First-principles data

Within DFT-HSE06, TaMoIrRh (No. 47) (remark: without LO-TO splitting) is found to have a highest Γ-point phonon frequency of 222 cm⁻¹.
Within MACE-MPA-0 (machine-learned potential), Co₃Cu₅ (No. 123) (remark: without LO-TO splitting) is found to have a highest Γ-point phonon frequency of 234 cm⁻¹.